amorphous In-Zn oxide (In:Zn = 2:1), mean spectrum of 8 random O atoms, defect-free, quenched sample 7, 1 eV broadening, energy scale calibrated to ZnO's measured peak; r2SCAN with a full core hole (remark: such values missed their lab check; a learned potential made the glass); onset energy of the oxygen K-edge NEXAFS spectrum at the 0.25 Mb level 531.49 eV; center of gravity of the O K-edge absorption from 528 to 548 eV 538.28 eV; energy position of peak 1 of 2 in the O K-edge X-ray absorption near-edge structure 533.4 eV; position of the 2nd of 2 oxygen K-edge absorption peaks 536.7 eV
MoSi2 [I4/mmm], cleavage through a sheet of Sn on Si sites in the (001) plane, C11b structure, 2.44 Sn per nm² or 1 per 4 primitive cells of the plane, neutral cell, cut between atomic planes 1.33 Å apart, with Si outermost on both sides, with Sn in the crystal before cleaving; DFT-r2SCAN; q_Bader(Sn) 0.25 e; closest Sn-Mo contact 2.682 angstrom; out-of-plane expansion at the sheet 0.11 angstrom
solid In(C13H25N2)(C4H9)2 (C13H25N2 has SMILES CC(=CC(C)=NC(C)(C)C)[N-]C(C)(C)C, C4H9 has SMILES [CH2-]C(C)C), molecular crystal, space group P21/c, 4 formula units per primitive cell, hypothetical packing copied from the Al analogue; rev-vdW-DF2; mean bond length ⟨d(In–N)⟩ 2.235 angstrom; mean bond length ⟨d(In–C)⟩ 2.207 angstrom; shortest non-bonded C...H distance between molecules 2.68 angstrom; shortest intermolecular d(H···H) 2.21 angstrom; shortest intermolecular d(C···C) 3.52 angstrom
reaction Sc(MeCp)3(g) + Si2Cl6(g) → ScSi(s) + 1/2 MeCpH(g) + 5/2 cyclo[C(CH2)CHCHCHCH](g) + SiCl4(g) + 2 HCl(g), MeCpH: 1-methylcyclopentadiene; r2SCAN+rVV10//rev-vdW-DF2 (remark: this method missed its lab check, putting depositions too far uphill); reaction energy (electronic) 6.94 eV; reaction free energy ΔG(T = 200 °C, p_i = 1 bar for each gas) 3.74 eV; reaction free energy ΔG(T = 300 °C, p_i = 1 bar for each gas) 3.16 eV; reaction free energy ΔG(T = 400 °C, p_i = 1 bar for each gas) 2.59 eV
indium zinc oxide (amorphous, 1 In per 1 Zn), nearest metal to an H on metal at interstitial H (charge -1); HSE06 on r2SCAN geometries (remark: such values missed their lab check; a learned potential made the glass; some sites may ionize in a larger cell; some sites include a lasting rearrangement of the glass; most sites probably have a lower form); site-averaged magnitude of the ⁶⁷Zn NMR quadrupolar coupling C_Q (18 such Zn sites) 17.3 MHz; ⁶⁷Zn C_Q magnitude (min of 18 Zn sites) 8.8 MHz; maximum magnitude of the ⁶⁷Zn quadrupolar coupling constant C_Q over 18 sites where that atom is Zn 35.3 MHz; standard deviation (1σ) of the magnitude of the ⁶⁷Zn quadrupolar coupling constant C_Q over 18 Zn sites 6.3 MHz; mean absolute value of C_Q(Zn-67) over the 14 sites bonded to 3 O plus 1 H 17.7 MHz; mean absolute value of C_Q(Zn-67) over the 4 sites bonded to 4 O plus 1 H 15.6 MHz
InGaZnO₄ (amorphous, 6.9 surface OH per nm²), Si atom (in C4H11O3Si; bonded to 3 O, and to O of the surface) of the adsorbed product of the step O-Si(OEt)3* + H2O → O-Si(OH)(OEt)2* + EtOH (earlier: Si(OEt)4 binds at O-H and loses OEt as EtOH), adsorbate coverage of 0.86 per nm²; r2SCAN+rVV10 (remark: one small patch, and a learned potential made the glass; the surface is metastable, as it has a lower form; the product may have lower forms); d_min(Si–O) 1.63 angstrom; distance from Si to its farthest bonded O neighbor 1.64 angstrom; Si–O(surf) bond length 1.60 angstrom; height h above the top non-H atom of the adsorbate-free slab 0.6 angstrom
CoCp2 adsorbed on Si(111), with one Cl on each top Si atom, undissociated, 0.87 molecules/nm²; r2SCAN+rVV10 (remark: the gap nearly closes, so it's sensitive to the cell and method); q_ads (Bader, net) 0.45 e; ΔE_vac on adsorption -2.09 eV; absolute Hirshfeld spin moment of the adsorbate 0.50 μB
indium gallium oxide (amorphous, 3 In per 1 Ga), 14 O atoms (those within 4 Å of the defect) at interstitial H (charge -1; as H on metal; nearest metals In at 1.9 Å, In at 1.9 Å, In at 2.4 Å, In at 3.1 Å and In at 3.2 Å); DFT-r2SCAN (remark: not checked against measurements; a learned potential made the glass; usually not the lowest form at this charge; without the cell's charged background, about 0.2 eV higher per unit of positive charge); mean O 1s ΔBE (initial state, same atoms, defective minus defect-free) -0.18 eV
cubic Rh [Fm3̄m], fully relaxed (001)[110] shear deformation; DFT-r2SCAN; elastic strain energy per atom at a shear strain of 1.4% 1.7 meV/atom; elastic strain energy per atom at a shear strain of 3.5% 10.3 meV/atom; elastic strain energy per atom at a shear strain of 7% 40.4 meV/atom; elastic strain energy per atom at a shear strain of 10.5% 87.8 meV/atom
indium zinc oxide (amorphous, 1 In per 5 Zn), O atom (neighbours Zn at 1.91 Å (which has 2 O), Zn at 2.00 Å (4 O), Zn at 2.09 Å (4 O), In at 2.24 Å (6 O); 2.84 Å from the defect) at an O vacancy (charge 0; the missing O was bonded to 1 In and 3 Zn; nearest metals Zn at 1.3 Å, Zn at 1.5 Å, Zn at 2.1 Å, In at 2.6 Å and In at 3.4 Å), convolved with a 1 eV broadening function, energies calibrated on the observed peak of ZnO; r2SCAN with half a core hole (remark: such values missed their lab check; a learned potential made the glass; includes a lasting rearrangement of the glass); onset energy of the oxygen K-edge NEXAFS spectrum at the 0.25 Mb level 531.49 eV; center of gravity of the O K-edge absorption from 528 to 548 eV 538.57 eV; energy position of peak 1 of 4 in the O K-edge X-ray absorption near-edge structure 534.0 eV; position of the 2nd of 4 oxygen K-edge absorption peaks 535.9 eV; O K-edge absorption peak energy (3rd of 4 peaks) 541.3 eV; O K-edge XAS peak position (4th of 4 peaks) 546.6 eV
indium gallium oxide (amorphous, 1 In per 5 Ga), O atom (bonded to 3 Ga; 3.28 Å from the defect) at interstitial H (charge -1; as a hydroxyl; nearest metals Ga at 2.2 Å, Ga at 2.3 Å, In at 2.7 Å, Ga at 3.3 Å and Ga at 3.6 Å); LAK on r2SCAN geometries (remark: such values missed their lab check; a learned potential made the glass; the structure isn't a minimum in HSE06; it may ionize in a larger cell; metals trap two of the electrons, and in HSE06 such forms are almost never as stable as charge +1); NQCC C_Q for ¹⁷O 5.30 MHz
vapor-phase ligand metathesis of TaH₂I₃ with SiH₄ giving TaH₃I₂ and SiH₃I; ωB97X-D3(BJ); R_Ta–I (reacting bond in reactant 1) 2.60 angstrom; Mayer bond order of the reacting Ta-I bond in the first reactant 1.28; atomic charge of Ta in the first reactant from Hirshfeld population analysis 0.38 e; Si–H interatomic distance for the bond undergoing reaction in the second reactant 1.48 angstrom; Si-H Mayer BO (reacting bond, reactant 2) 0.96; silicon partial charge in reactant 2 (Hirshfeld scheme) 0.29 e
gaseous MnCp(CO)(NH3), name: ammine(carbonyl)(cyclopentadienyl)manganese; ωB97M-V//ωB97X-D3(BJ) (remark: not checked against measurements; a ground state's spin is unsure; spin-contaminated); AEA to a weakly bound anionic complex of fragments 0.25 eV
Ru(0001), with a quarter layer of O in hcp hollows (2×2), surface Ru atom (bonded to H and 9 Ru, and to Si of the adsorbate; 1.2 Å below the adsorbate-free surface's top heavy atom) beside intact adsorbed SiH2(NEt2)2, coverage 0.57 per nm²; RPBE ΔSCF on r2SCAN+rVV10 geometries (remark: its lab check passed, but had no case like this; partly dissociated, with a bond stretched by over 18%; at best metastable, as a reacted form is lower; a bond of the surface opens); BE(Ru 3d5/2) relative to the Fermi edge with single-line experimental calibration 279.80 eV; ruthenium 3d5/2 core-electron binding energy shift (ΔCEBE) from the same level in the substrate -0.19 eV
Ir [Fm-3m], Ru-O pair (Ru on Ir's site and O off-centre on a vacant Ir site), 108-site supercell, 2.96 Å apart, on lattice sites 2.72 Å apart, sharing 1 host neighbour, O beside 3 Ir; RPBE on rescaled r2SCAN geometries (remark: the same calculation in r2SCAN missed its lab check on indium's pairs in Cu and Ag; may include binding to the vacancy beside O); E_b (positive if bound) -0.095 eV
w-ZnO with 2.08% Sn and 2.08% compensating vacancies on the cation sublattice, fully relaxed, one Zn₄₆SnO₄₈ SQS, uniform switching through the layered hexagonal (P6_3/mmc) structure; DFT (LDA) (remark: not checked against measurements); polarization switching barrier 92.1 meV per formula unit; relative energy of the reversed state (initial state = 0, dopants not redistributed) 0.0 meV per formula unit; P_s = ΔP/2 along the c axis 83.7 μC cm⁻²
Si dangling bond back-bonded to three O atoms near the Si(111)/SiO₂ interface, model 2, 1.2 Å into the amorphous SiO2 from interface 1, total charge 0, reaction: Si• + H2 → Si-H + H; r2SCAN + harmonic transition-state theory (remark: one path at one site in one model; only H's modes are counted; no tunnelling; the same calculation in HSE06 missed its lab check); forward H/D kinetic isotope effect at 125 °C 5.0; forward H/D kinetic isotope effect at 400 °C 3.0; reverse-rate isotope ratio, H over D, at T = 125 °C 2.3; reverse-rate isotope ratio, H over D, at T = 400 °C 1.8
theta-Al₂O₃, N_O-Hᵢ pair, charge 0, at a 3-fold site of O, Cs symmetry, atom: the defect's N, with 1 H and 3 Al as neighbours; DFT-r2SCAN; largest eigenvalue of the on-site force-constant matrix (all other atoms held fixed) 50.9 eV/Å²; middle eigenvalue of the on-site force-constant matrix with all other atoms held fixed 31.7 eV/Å²; self-force constant along the softest principal axis with the rest of the lattice frozen 18.2 eV/Å²
amorphous In-Ga-Zn oxide (In:Ga:Zn = 2:1:2), O atom (bonded to 3 In and 1 Zn; 2.93 Å from the defect) at an O vacancy (charge +2; the missing O was bonded to 3 In; nearest metals In at 2.3 Å, In at 2.4 Å, In at 2.5 Å, Zn at 3.2 Å and In at 3.4 Å); DFT-r2SCAN (remark: such values missed their lab check; a learned potential made the glass; includes a lasting rearrangement of the glass; the sign means little, as η is near 1); NQCC C_Q for ¹⁷O -2.23 MHz; electric field gradient asymmetry parameter 0.97
GaAlSb2 [P-4m2], interstitial B, an ordered alloy; DD-RSH-CAM (remark: a lower state may be missing; the guest may have taken a host atom's site; spin-orbit coupling matters here, and is left out; this method missed its lab check); (+/-) level relative to the valence band maximum 0.82 eV; (+/-) level's depth below the conduction band minimum 0.34 eV
clean MgO(100), C atom (bonded to 3 H and C; one of 2 alike) of intact adsorbed iPrOH, adsorbate coverage of 0.71 per nm²; PBEsol ΔSCF on r2SCAN+rVV10 geometries; C 1s core ionization energy (relative to the vacuum level of the surface with no adsorbate, calibrated using one experimental peak) 289.79 eV
amorphous InGaZnO_x (In/Ga/Zn molar ratio 2/3/1), O atom (bonded to 1 In and 2 Ga; 3.14 Å from the defect) at interstitial H (charge -1; as H on metal; nearest metals In at 1.9 Å, In at 2.0 Å, Ga at 3.0 Å, Ga at 3.2 Å and In at 3.4 Å); HSE06 on r2SCAN geometries (remark: such values missed their lab check; a learned potential made the glass; the structure isn't a minimum in HSE06; usually not the lowest form at this charge); NQCC C_Q for ¹⁷O 5.70 MHz
bare β-Ga₂O₃(010), ordered monolayer of the amine C12H27N (R-NH2 → RNH2*, R = dodecyl), 2.91 molecules/nm², 2 per cell; optB88-vdW on rev-vdW-DF2 geometries (remark: this kind of calculation missed its lab check; such changes were mostly too negative; includes a rearrangement of the surface); WF shift vs. uncoated substrate (flat-band vacuum-level step) -1.88 eV
Si vacancy near the interface in a HfO₂/SiO₂/Si(001) stack, upper Si(001)/SiO₂ interface 1, 7.2 Å into the Si, site with 4 Si bonding partners, E_F at the VBM of Si, against Si; HISS (remark: one site in one model; the defect moves or rebonds away from this site; not checked against measurements); formation energy of the defect with charge q = -1 5.46 eV